DFT results

compound	space group	functional	result
VMoAs2	Pmc21	r2SCAN meta-GGA	calculated density 7.71 g cm⁻³; energy above the convex hull of competing phases 37 meV per atom; cohesive energy per atom 4.45 eV/atom; N(EF) 0.37 per eV per atom
Y2GeS	I41/amd	r2SCAN meta-GGA	calculated density 4.99 g cm⁻³; energy above the convex hull of competing phases -26 meV per atom; cohesive energy per atom 5.50 eV/atom; N(EF) 0.14 per eV per atom
GdZnGe	P63/mmc	r2SCAN+rVV10	calculated density 8.05 g cm⁻³; energy above the convex hull of competing phases -68 meV per atom; cohesive energy per atom 4.10 eV/atom; N(EF) 0.17 per eV per atom
SrSn3Se4	Cmmm	r2SCAN+rVV10	calculated density 5.62 g cm⁻³; energy above the convex hull of competing phases 60 meV per atom; cohesive energy per atom 3.77 eV/atom